Simulation summary

We ran r2SCAN+rVV10 on La5SbS4 (I4/mmm, No. 139) and found that its La 5d orbital occupancy per atom is 2.1, its La 4f orbital occupancy per atom is 0.2, its mean energy of the filled lanthanum 4f states measured from the Fermi level is -2.27 eV, its Sb 5s orbital occupancy per atom is 1.4, its mean energy of the filled antimony 5s states measured from the Fermi level is -9.28 eV and its Sb 5p orbital occupancy per atom is 3.5.
When TiW2Se2S4 (P3m1, No. 156) is calculated with r2SCAN+rVV10, the average Bader volume per Ti atom is 9.3 Å3, the average Bader volume per W atom is 13.2 Å3, the average Bader volume per Se atom is 26.8 Å3 and the average Bader volume per S atom is 22.3 Å3.
We ran r²SCAN on LaMg14Al (Amm2, No. 38) and found that its elastic constant C44 is 0.7 GPa, its elastic constant C55 is 18.9 GPa and its elastic constant C66 is 17.3 GPa.
Experimentally, KCN (NaCl structure, Fm-3m) has a Debye temperature of 123 K (from elastic constants, from measured elastic constants). We ran r²SCAN on KCN (Cc) and found that its Pugh's ratio B/G is 4.15, its longitudinal acoustic velocity is 3.69 km s⁻¹, its shear wave velocity is 1.58 km s⁻¹, its mean sound velocity vm is 1.78 km s⁻¹, its θ_Debye is 188 K and its amorphous limit of the lattice thermal conductivity is 0.48 W m-1 K-1.
When LaSb (P4/mmm) is calculated with r2SCAN+rVV10, the density of states at the Fermi energy including spin-orbit interaction is 0.34 per eV per atom.
When ScHfTi (P-6m2) is calculated with r²SCAN, the electric field gradient Vzz at Sc is -0.13 ×10²¹ V/m², the η of the EFG at Sc is 0.00, the Sc quadrupolar coupling magnitude is 0.713 MHz, the highest ν_NQR(Sc) is 0.153 MHz, the electric field gradient Vzz at Hf is -15.0 ×10²¹ V/m² and the η of the EFG at Hf is 0.00.
When LaOs2B2 (Fddd, No. 70) is calculated with r²SCAN, the real dielectric function ε1(633 nm) is 11 and the imaginary dielectric function ε2(633 nm) is 22.
We ran r2SCAN+rVV10 on C3H6O2 (P21/c, No. 14) and found that its b-axis electron effective mass is 1.7 m0, its effective electron mass at 6° to the c direction is 1.9 m0 and its electron mass in a direction 6° away from the perpendicular to the b–c plane is 10 m0.